According to r²SCAN, Sb substituting for Fe (next to 8 Fe) in Fe3Al in Fm-3m (1 in 24) has an electronic DOS in a window of about ±0.4 eV centered on the Fermi energy of 0.778 states/eV per atom, a spin polarization near EF of -58.34 %, a total spin moment ms of the cell of 56.38 μ_B and a largest single-site spin moment (m_max) of 2.716 μ_B.
According to HSE06, the (10-10) face of hexagonal TiNi2 in P63/mmc (4.1 Å film) has a calculated energy gap of 0.00 eV.
At the TASK level, rhombohedral Mg4NiAu2 in R-3m shows an electronic DOS in a window of about ±0.4 eV centered on the Fermi energy of 0.322 states/eV per atom.
According to PBEsol, Ge substituting for Bi in Zn2BiVO6 in P-1 (1 in 4) has a substitution energy of 0.86 eV.